Calculated properties

With r²SCAN, we obtain for a Si vacancy with 2 added H atoms near the Si2N2O/Si(001) interface (in the silicon, 3.5 Å away from interface 1) (remark: one site in one model; a broken-symmetry spin state; an unsure charge correction; not checked against measurements) a passivation reaction energy (negative if exothermic) exchanging atoms with H2 molecules (Fermi level at mid-gap of Si) of -2.48 eV.